Calculated properties

PBEsol+D3(BJ) gives Ga2Al2Sb3P in Pm (remark: doubtful: it includes the strain energy of another functional's geometry) an enthalpy of formation of -0.11 eV atom⁻¹.

HSE06 predicts that Al8C2S5O3 in P1 has an enthalpy of formation of -1.38 eV atom⁻¹.

WC predicts that Ba3Ga2Ge2 in Immm (remark: doubtful: it includes the strain energy of another functional's geometry) has an enthalpy of formation of -0.68 eV atom⁻¹.

r2SCAN gives Ti4Fe4CoIr3In4 in P-43m (remark: doubtful) an enthalpy of formation of -0.30 eV atom⁻¹.

r2SCAN predicts that TaW3Mo4 in Immm has an enthalpy of formation of -0.06 eV atom⁻¹.

PET-OMAD-S (machine-learned potential) gives Pd3S in Cmcm an enthalpy of formation of -0.27 eV atom⁻¹.

SOGGA gives Ta6C5 in C2/m (remark: doubtful: it includes the strain energy of another functional's geometry) an enthalpy of formation of -0.70 eV atom⁻¹.

N12 gives Zr5Ga3 in I4/mcm (remark: doubtful: it includes the strain energy of another functional's geometry) an enthalpy of formation of -0.60 eV atom⁻¹.